Calculated properties

Calculations on NiRh4Ga3 in R-3m with r²SCAN yield an electrons per atom (filled shells, Ga 4p) of 2.1 and a band centre from the Fermi level (filled shells, Ga 4p) of -4.36 eV.
With r²SCAN, we obtain for tetragonal intermetallic ScGa6 in P4/nbm an electrons per atom (filled shells, Sc 3d) of 1.8, a band centre from the Fermi level (filled shells, Sc 3d) of -1.83 eV, an electrons per atom (filled shells, Ga 4s) of 1.0, a band centre from the Fermi level (filled shells, Ga 4s) of -6.48 eV, an electrons per atom (filled shells, Ga 4p) of 2.1 and a band centre from the Fermi level (filled shells, Ga 4p) of -4.00 eV.
Calculations on orthorhombic Sr2LaSnSe5 (strontium lanthanum tin selenide) in Cmc2_1 with r2SCAN+rVV10 yield an electrons per atom (filled shells, Se 4p) of 4.9 and a band centre from the Fermi level (filled shells, Se 4p) of -3.16 eV.
With r2SCAN+rVV10, we obtain for orthorhombic Y3ScSb2 (yttrium scandium antimonide) in Immm an electrons per atom (filled shells, Sb 5p) of 3.8 and a band centre from the Fermi level (filled shells, Sb 5p) of -3.25 eV.